Simulation summary

Ti4Ge2N7 (space group R-3m) / DFT-r2SCAN / density ρ 5.26 g/cc / atomization energy per atom 5.85 eV atom⁻¹ / density of states at the Fermi level 0.249 per eV per atom